Simulation summary

## La-Y-In-Zn compound LaYInZn in F-43m, cubic
DFT (r2SCAN) results
lowest zone-centre optic mode frequency (negative when imaginary): 94.80 cm-1